[r2SCAN ΔSCF] amorphous Ga-Zn-O with Ga:Zn = 1:5, Zn atom (neighbours O at 1.88, 1.89 and 1.94 Å; nearest metal Zn at 2.80 Å; 2.35 Å from the defect) at an O vacancy (charge +2; the missing O was bonded to 1 Ga and 3 Zn; nearest metals Zn at 1.8 Å, Zn at 2.1 Å, Zn at 2.3 Å, Ga at 2.5 Å and Zn at 3.2 Å) (remark: not checked against measurements; a learned potential made the glass; without the cell's charged background, about 0.2 eV higher per unit of positive charge): Zn 2p BE shift vs. mean Zn BE of the defect-free film = 0.85 eV